First-principles data

According to r2SCAN+rVV10, SeOCl2 (P21/c, no. 14) has a ΔE(VB1–VB2) of 0.00 eV.
According to r2SCAN+rVV10, Sn3Te (P4/mmm) has an avg. Bader charge (Sn) of 0.21 e and an avg. Bader charge (Te) of -0.64 e.